Q: What does PET-MAD-S 1.6 (machine-learned potential) give for SrBaK2I6 (space group R3, rhombohedral)?
A: The G_Hill is 4.33 GPa, the aggregate Young's modulus Y (VRH) is 11.70 GPa, the stiffness matrix element C11 is 18.12 GPa, the stiffness matrix element C12 is 12.32 GPa, the stiffness matrix element C13 is 9.66 GPa and the stiffness matrix element C33 is 18.28 GPa.

Task: estimate the GGA-PBEsol result for SnLaAg (space group P63/mmc, hexagonal) (lattice parameters set to MgLaSn values).
Answer: DOS near EF (about ±0.2 eV) 0.676 states/eV per atom, isotropically averaged Drude plasma energy 3.120 eV, in-plane Drude plasma frequency 2.977 eV, c-axis Drude plasma frequency 3.387 eV, bulk resistivity × MFP, directional mean 20.63 10⁻¹⁶ Ω m² and in-plane ρ0 × λ (⊥ c) 25.59 10⁻¹⁶ Ω m²

Q: What does r²SCAN give for In2Sc2AlN5 (space group R3m) (on the lattice of Y2Sc2AlN5)?
A: The average nearest-neighbor distance is 2.271 Å and the ⟨dNN⟩ (In site, 6-fold coordination) is 2.347 Å.

Q: What does r²SCAN give for InPd2Pt (space group P4/mmm, tetragonal)?
A: The atomic volume is 16 Å³ per atom.